According to r2SCAN+rVV10, a SiC(110) (F-43m)/Sb2Te3(0001) (R-3m) stack has a work of separation W_sep of 0.66 J m⁻², a shortest nearest-neighbor distance across the interface of 2.15 Å and an interfacial dipole of 0.68 eV.
According to HSE06 with spin–orbit coupling, Al0.75Ga0.25Sb/Al0.375Ga0.625Sb on GaSb(001) has an E_c(second layer) - E_c(first layer) of -0.124 eV, an E_v(first layer) - E_v(second layer) of -0.168 eV, a calculated band gap of the first layer of 1.350 eV and a calculated band gap of the second layer of 1.058 eV.
According to r2SCAN+rVV10 with HSE06 band edges, a W2C(101) (Pbcn)/HfS2(0001) (P-3m1) Schottky contact (remark: this method failed a lab check: a barrier's change between two metals on one substrate) has an electron Schottky barrier of 0.37 eV and a hole Schottky barrier of 1.48 eV.
At the a dielectric-dependent hybrid with spin–orbit coupling level, BaTiO3/SrHfO3, (001) orientation, at the in-plane lattice constant of BaTiO3 shows an E_v(first layer) - E_v(second layer) of 0.782 eV, a calculated band gap of the first layer of 3.187 eV and a calculated band gap of the second layer of 6.316 eV.
According to r2SCAN+rVV10, Ni(001) on TiSi(210) (FeB structure) has an interface distance d_int of 1.47 Å.
According to dielectric-dependent PBE0, amorphous Nb2O5 on SiGe (remark: a learned potential made the glass; this method failed its lab check) has a calculated insulator band gap of 5.268 eV.
According to r2SCAN+rVV10, monolayer TiS3 on Cr(100) (remark: the sheet didn't stay whole) has an unrelaxed work of adhesion of 6.662 J m⁻², a vertical distance between the monolayer and the surface of 1.423 Å, a contact work function of 4.156 eV and a ΔE_vac on adding the sheet of 0.741 eV.
At the DFT (r2SCAN) level, crystalline Zr3WN4/HfO2, interfacial oxygen 7 nm⁻² (remark: a learned potential made the glass; this method failed its lab check) shows an effective metal work function of 4.468 eV.